- CaAlLaGa (F$\bar{4}$3m): PET-OMat-S (machine-learned potential) Voigt–Reuss–Hill shear modulus 24.96 GPa, Hill Young's modulus E$_{H}$ 62.56 GPa, C$_{11}$ 57.85 GPa, C$_{12}$ 34.41 GPa, C$_{44}$ 41.18 GPa, polycrystalline Poisson's ratio ν (Hill average) 0.253
- Ti6PtPd (Pm-3): DFT (LDA) atomic volume 15.1 Å³ per atom
- D019 TiAl$_{3}$: N12-SX (remark: doubtful: it includes the strain energy of another functional's geometry) energy per atom referenced to the I4/mmm structure 82.34 meV/atom
- Hf$_{3}$Zn$_{2}$In (P4/mmm), uniaxial [001] strain of +0.5%: rSCAN N(E) within ~0.2 eV of E$_{F}$ 0.720 states/eV per atom